Simulation summary

With r²SCAN+D3(BJ)-ATM, we obtain for a sheet of ZrHf2S4Se2 an ionization potential of 6.3 eV.
Calculations on NiNbZrP (P21/m) with DFT (r2SCAN) yield a density of electronic states g(E) within roughly 0.4 eV on either side of the Fermi level of 0.688 states/eV per atom.
With DFT-PBEsol, we obtain for a neutral silver-on-strontium antisite (4-fold site) in Ag2Sr3 (R-3) (30-site supercell) a density of electronic states g(E) within roughly 0.4 eV on either side of the Fermi level of 0.688 states/eV per atom.
Calculations on NbCa2N3 (Cmc21) with DFT (r2SCAN) yield an a of 11.35 Å, a lattice parameter b of 6.727 Å and a lattice constant c of 5.075 Å.
With rVV10, we obtain for a sheet of ZrSSe (P2/m) (1L) an ionization potential of 6.0 eV.
Calculations on a sheet of NbSe2Cl2 (P-1) (2 layers) with HSE12 yield a calculated band gap of 2.4 eV.
Calculations on AlAgZr (Cmcm) with PET-OMAD-S (machine-learned potential) yield an average volume per atom of 18 A^3/atom.
Calculations on PdRb2Br4Cl2 (I4/mmm) with rev-vdW-DF2 yield a CBM effective mass of 0.59 m_e.
With DFT-PBEsol, we obtain for the ZnSiSb2(110) surface (I-42d) (6.4 Å thick film) (remark: doubtful) a work function φ of 4.8 eV.
With revTPSS, we obtain for a neutral Ga vacancy (6-fold site) in Mg2Ga3AlO8 (C2/m) (28-atom cell, from the pure elements) (remark: doubtful: it includes the strain energy of another functional's geometry) a formation enthalpy of 8.9 eV.
Calculations on the LaMg4Ba3(110) surface (P4/mmm) (14.6 Å thick film) with DFT (r2SCAN) yield an avg. NN distance rNN of 3.546 Å, a vertical distance between the film's topmost and bottommost nuclei of 12.59 Å and a shortest interatomic distance of 3.290 Å.
With DFT-PBEsol, we obtain for the (100) surface of Rh2PdSi2 (P4/mbm) (13.8 Å film) a surface energy γ of 2.3 J m⁻².
With hybrid DFT (HSE06), we obtain for P substituting for Sb (site 5 of 5) in InGa7As3Sb5 (Pm) (1 in 10) a calculated largest gap near EF of 0.282 eV and a calculated E_gap (HOMO-LUMO) of 0.282 eV.
With DFT-PBEsol, we obtain for the Zn4LaMg2(100) surface (I4/mmm) (3.5 Å thick film) a density of electronic states g(E) within roughly 0.2 eV on either side of the Fermi level of 0.907 states/eV per atom.
Calculations on a nitrogen atom occupying a sulfur lattice site (6-fold site) in ZnSc3Ca3S8 (R-3m) (1/16 substitution) with DFT-PBEsol yield a ΔE_sub of 1.2 eV.
With DFT-PBEsol, we obtain for the AgLaCaSe3(001) surface (P21/m) (17.9 Å thick film) an ionization potential of 4.9 eV.
With DFT (r2SCAN), we obtain for MoHfS2TeSe (Imm2) an average volume per atom of 23 A^3/atom.
Calculations on a gold atom occupying a vanadium lattice site in scheelite-type VLuO4 (I41/a) (doped with 25% gold) with DD-r²SCANH yield a calculated largest gap near EF of 3.266 eV and a calculated E_gap (HOMO-LUMO) of 3.266 eV. As measured, undoped VLuO4 (I41/amd) has a band gap of 3.8 eV (single crystal).
Calculations on Ga substituting for Sb (site 3 of 3) in La4Ni3Sb8 (Fmm2) (1 in 16) with hybrid DFT (HSE06) yield a density of electronic states g(E) within roughly 0.4 eV on either side of the Fermi level of 0.371 states/eV per atom.
Calculations on DyNi2Ge2 (I4/mmm) with hybrid DFT (HSE06) yield a total magnetic moment per atom of 1.0 μB/atom.
With DFT-PBEsol, we obtain for an iridium atom occupying a platinum lattice site in Ni2PtCo (P4mm) (1/8 substitution) a ΔE_sub of 0.4 eV.
Calculations on the GaCu7Si2(100) surface (I4/mmm) (7.9 Å thick film) with DFT (r2SCAN) yield a density of electronic states g(E) within roughly 0.2 eV on either side of the Fermi level of 0.332 states/eV per atom.
Calculations on W3V2Nb3 (Cmmm) with DFT (r2SCAN) yield a bulk modulus B0 of 226 GPa.
Calculations on a sheet of CrPO5 (P4/n) (thickness of 2 layers) with r²SCAN+rVV10 yield an avg. NN distance rNN of 1.533 Å, a thickness between the outermost atoms of 10.30 Å and a mean interlayer distance of 4.531 Å.